Calculated properties

InAsO4 (indium(III) arsenate) (space group Cmcm) / DD-PBE0 / computed smallest direct gap 4.936 eV
Mn2FeAl (space group P4/mmm), on the lattice of Mn2FeGa / HISS (remark: doubtful: it relaxed to a cell whose proportions differ from the given one's by over 8%; without LO-TO splitting) / highest zone-center phonon frequency 305 cm⁻¹
TlRh2CaGe (space group I4mm), 5 GPa / r2SCAN / lattice constant a 4.179 Å / lattice constant c 10.98 Å / density 9.054 g/cm³ / mean distance to the nearest neighbour 2.594 Å / mean distance from the Ge site to its 4 nearest neighbours 2.374 Å
NaMgBN2 (space group I-4m2) / PBEsol (remark: doubtful; without LO-TO splitting) / highest zone-center phonon frequency 1688 cm⁻¹
Pb3BeS2Te2 (space group R3m) / PET-OMat-S (machine-learned potential) / volume 34.0 Å³ per atom
InNa4I5 (space group Immm), at the lattice parameters of Na4AgI5 / vdW-DF3-opt1 / computed smallest direct gap 2.110 eV
Ba4AsSe2Br (space group P2/m) / PBEsol / volume 35.8 Å³ per atom
zinc-blende Sn0.5Ge0.5, -2.25% biaxial strain parallel to (110) / GFN1-xTB (tight binding) / volume 27.7 Å³ per atom